DFT results

When the gas-phase dissociative ionization e⁻ + SnMe2(vinyl) → SnMe(vinyl)⁺ + CH3 + 2 e⁻ is calculated with B2GP-PLYP-D3(BJ)//ωB97X-D3(BJ) (remark: not checked against measurements), the thermochemical threshold at 0 K is 9.18 eV.